Computed values

compound & system & method & remark & film energy relative to the wurtzite-type film [meV per formula unit] \\
\hline
Mg-Si co-doped h-BN-like GaN (16.7% Mg, 16.7% Si of cation sites), constrained to be planar & -2% biaxial strain relative to the wurtzite phase's (0001) plane, one Ga$_{32}$Mg$_{8}$Si$_{8}$N$_{48}$ SQS cell & r²SCAN+rVV10 & not checked against measurements & 620.7 \\
layered hexagonal (held flat) GaN with Zn on 16.7% of the cation sites and Zr on 16.7% of the cation sites & clamped to the wurtzite phase's (0001) plane at -2% biaxial strain, one quasi-random Ga32Zn8Zr8N48 cell & r²SCAN+rVV10 & not checked against measurements & 460.5 \\
layered hexagonal AlN kept flat, O substituting on 6.25% of the anion sites, with vacancies on 2.08% of the cation sites compensating & clamped to the wurtzite phase's (0001) plane at +3% biaxial strain, Al47N45O3 cell & DFT (LDA) & not checked against measurements & 163.1 \\
Mg-Zr co-doped h-BN-like GaN (8.33% Mg, 8.33% Zr of cation sites), constrained to be planar & 0% biaxial strain relative to the wurtzite phase's (0001) plane, one Ga$_{40}$Mg$_{4}$Zr$_{4}$N$_{48}$ SQS cell & DFT-PBEsol & not checked against measurements & 412.0 \\
Zn-Hf co-doped h-BN-like AlN (8.33% Zn, 8.33% Hf of cation sites), constrained to be planar & +2% biaxial strain relative to the wurtzite phase's (0001) plane, one Al$_{40}$Zn$_{4}$Hf$_{4}$N$_{48}$ SQS cell & HSE06 on r²SCAN+rVV10 geometries & not checked against measurements & 230.4 \\
layered hexagonal (held flat) AlN with Ca on 16.7% of the cation sites and Hf on 16.7% of the cation sites & clamped to the wurtzite phase's (0001) plane at +3% biaxial strain, one quasi-random Al32Ca8Hf8N48 cell & DFT (LDA) & not checked against measurements & 107.5 \\
Ca-Zr co-doped h-BN-like GaN (8.33% Ca, 8.33% Zr of cation sites), constrained to be planar & -2% biaxial strain relative to the wurtzite phase's (0001) plane, one Ga$_{40}$Ca$_{4}$Zr$_{4}$N$_{48}$ SQS cell & DFT-PBEsol & not checked against measurements & 501.3 \\
layered hexagonal (held flat) AlN with Ca on 8.33% of the cation sites and Zr on 8.33% of the cation sites & clamped to the wurtzite phase's (0001) plane at +3% biaxial strain, one quasi-random Al40Ca4Zr4N48 cell & DFT-PBEsol & not checked against measurements & 144.1 \\
Ca-Ti co-doped h-BN-like GaN (8.33% Ca, 8.33% Ti of cation sites), constrained to be planar & -2% biaxial strain relative to the wurtzite phase's (0001) plane, one Ga$_{40}$Ca$_{4}$Ti$_{4}$N$_{48}$ SQS cell & DFT-PBEsol & not checked against measurements & 534.7 \\
layered hexagonal ZnO alloyed with Be (25% of the cation sublattice), flat layers imposed & -3% biaxial strain relative to the wurtzite phase's (0001) plane, one Zn$_{36}$Be$_{12}$O$_{48}$ SQS cell & HSE06 on r²SCAN+rVV10 geometries & not checked against measurements & 261.2 \\
layered hexagonal ZnO alloyed with Ca (8.33% of the cation sublattice), flat layers imposed & +1% biaxial strain relative to the wurtzite phase's (0001) plane, one Zn$_{44}$Ca$_{4}$O$_{48}$ SQS cell & DFT (LDA) & not checked against measurements & 185.8 \\
Mg-Zr co-doped h-BN-like GaN (16.7% Mg, 16.7% Zr of cation sites), constrained to be planar & +2% biaxial strain relative to the wurtzite phase's (0001) plane, one Ga$_{32}$Mg$_{8}$Zr$_{8}$N$_{48}$ SQS cell & DFT (LDA) & not checked against measurements & 229.1 \\
layered hexagonal GaN alloyed with In (16.7% of the cation sublattice), flat layers imposed & +3% biaxial strain relative to the wurtzite phase's (0001) plane, one Ga$_{40}$In$_{8}$N$_{48}$ SQS cell & HSE06 on r²SCAN+rVV10 geometries & not checked against measurements & 421.7 \\
layered hexagonal ZnO alloyed with Cd (8.33% of the cation sublattice), flat layers imposed & -1% biaxial strain relative to the wurtzite phase's (0001) plane, one Zn$_{44}$Cd$_{4}$O$_{48}$ SQS cell & DFT (LDA) & not checked against measurements & 313.1 \\
layered hexagonal (held flat) AlN with Mg on 16.7% of the cation sites and Zr on 16.7% of the cation sites & clamped to the wurtzite phase's (0001) plane at -3% biaxial strain, one quasi-random Al32Mg8Zr8N48 cell & r²SCAN+rVV10 & not checked against measurements & 476.1 \\
Ca-Hf co-doped h-BN-like AlN (8.33% Ca, 8.33% Hf of cation sites), constrained to be planar & -2% biaxial strain relative to the wurtzite phase's (0001) plane, one Al$_{40}$Ca$_{4}$Hf$_{4}$N$_{48}$ SQS cell & DFT (LDA) & not checked against measurements & 480.8 \\
layered hexagonal AlN alloyed with Y (8.33% of the cation sublattice), flat layers imposed & -2% biaxial strain relative to the wurtzite phase's (0001) plane, one Al$_{44}$Y$_{4}$N$_{48}$ SQS cell & r²SCAN+rVV10 & not checked against measurements & 567.6 \\
layered hexagonal ZnO alloyed with Ca (25% of the cation sublattice), flat layers imposed & +3% biaxial strain relative to the wurtzite phase's (0001) plane, one Zn$_{36}$Ca$_{12}$O$_{48}$ SQS cell & HSE06 on r²SCAN+rVV10 geometries & not checked against measurements & 91.9 \\